With PBE, we obtain for a 2D form of MoReS4 (-1.6% equibiaxial in-plane strain) an energy relative to the unstrained cell of 5.269 meV/atom and a mean in-plane stress, positive in tension of -1.865 N/m.

Calculations on B2 CoGa (-2.4% uniaxial strain parallel to [110]) with PBE yield a density of states within about 0.2 eV of the Fermi level of 0.579 states/eV per atom, a mean Fermi velocity of 2.962 10⁵ m/s, an energy relative to the unstrained cell of 2.581 meV/atom and a uniaxial stress, positive in tension of -2.962 GPa.

Calculations on zeta′-Au5Sn with r²SCAN+D3(BJ) yield a density of states within about 0.2 eV of the Fermi level of 0.264 states/eV per atom.

With PBEsol, we obtain for GaAlO3 (No. 146) a volume of 9 Å³/atom.